Simulation summary

According to PBE+D3(BJ), a nanosheet of BiLiCl2Br2 [Cmmm, orthorhombic] (5-layer-thick film) has a mean distance to the nearest neighbour of 2.676 Å, a height between the outermost atoms of 23.97 Å and a mean spacing of the layers of 4.959 Å.
According to PBEsol, the (1 0 0) face of WTiTe8 [P422, tetragonal] (6.4 Å thin film) has a mean distance to the nearest neighbour of 2.816 Å, a distance between the film's outermost nuclei of 4.201 Å and a shortest distance between two atoms of 2.793 Å.
According to PBEsol, the (1 1 0) face of Heusler AlCu2Zr [Fm-3m, cubic] (8.7 Å thin film) has a mean distance to the nearest neighbour of 2.629 Å, a distance between the film's outermost nuclei of 6.623 Å and a shortest distance between two atoms of 2.623 Å.
According to r2SCAN, the (11-20) face of NbZrC2 [R-3m, rhombohedral] (6.4 Å thin film) has a mean distance to the nearest neighbour of 2.109 Å, a distance between the film's outermost nuclei of 4.762 Å and a shortest distance between two atoms of 2.044 Å.
At the PBE+D3(BJ) level, a nanosheet of ZnSnTe2 [R3m, rhombohedral] (2-layer-thick film) shows a mean distance to the nearest neighbour of 2.713 Å, a height between the outermost atoms of 13.31 Å and a mean spacing of the layers of 8.229 Å.
At the PBE level, the (1 0 0) face of Al4CuRu [P4/nmm, tetragonal] (10.3 Å thin film) shows a mean distance to the nearest neighbour of 2.488 Å, a distance between the film's outermost nuclei of 8.468 Å and a shortest distance between two atoms of 2.446 Å.
At the PBEsol level, the (0 0 1) face of AgLiF4 [P2_1/c, monoclinic] (4.0 Å thin film) shows a mean distance to the nearest neighbour of 1.870 Å, a distance between the film's outermost nuclei of 2.706 Å and a shortest distance between two atoms of 1.853 Å.
At the PBEsol level, the (0 1 0) face of Zn3MgO4 [Cm, monoclinic] (4.9 Å thin film) shows a mean distance to the nearest neighbour of 1.899 Å, a distance between the film's outermost nuclei of 3.288 Å and a shortest distance between two atoms of 1.860 Å.
According to PBEsol, a (0001) film of Zn (about 7 Å thick, with Ag for the outermost Zn) has a mean distance to the nearest neighbour of 2.612 Å, a height between the outermost atoms of 4.868 Å and a distance from a replaced site to the nearest atom of the rest of the film of 2.863 Å.
According to PBE+D3(BJ), a nanosheet of 3R-molybdenum diselenide [R3m, rhombohedral] (4-layer-thick film) has a mean distance to the nearest neighbour of 2.529 Å, a height between the outermost atoms of 22.39 Å and a mean spacing of the layers of 6.348 Å.
At the PBE level, the (11-20) face of LuRbOS [R3m, rhombohedral] (7.4 Å thin film) shows a mean distance to the nearest neighbour of 2.388 Å, a distance between the film's outermost nuclei of 8.331 Å and a shortest distance between two atoms of 2.089 Å.
According to LDA, the (010) surface of Co3NiSi2 [P21/m] (5.5 Å film) has a mean distance to the nearest neighbour of 2.276 Å, a distance between the film's outermost nuclei of 4.007 Å and a shortest distance between two atoms of 2.223 Å.
At the PBE+D3(BJ) level, a nanosheet of beta-hafnium nitride iodide (1 layer thick) shows a mean distance to the nearest neighbour of 2.443 Å, a height between the outermost atoms of 6.930 Å and a lattice constant a of 3.676 Å.
According to PBEsol, the (0 0 1) face of Al4Ni3 [C2/m, monoclinic] (13.5 Å thin film) has a mean distance to the nearest neighbour of 2.379 Å, a distance between the film's outermost nuclei of 11.92 Å and a shortest distance between two atoms of 2.335 Å.
At the rVV10 level, a sheet of VNi3Te8 [C2/m] (1 layer) shows a mean distance to the nearest neighbour of 2.620 Å, a height between the outermost atoms of 3.296 Å, a lattice constant a of 3.769 Å and a lattice constant b of 12.97 Å.
According to PBEsol, the (010) surface of FeNiB2 [Amm2] (5.7 Å film) has a mean distance to the nearest neighbour of 1.906 Å, a distance between the film's outermost nuclei of 4.171 Å and a shortest distance between two atoms of 1.751 Å.